With Stillinger-Weber (force field), we obtain for zinc-blende ZnS (+4.5% shear strain between [110] and [001]) an energy relative to the unstrained cell of 3.191 meV/atom and a shear stress of 1.233 GPa.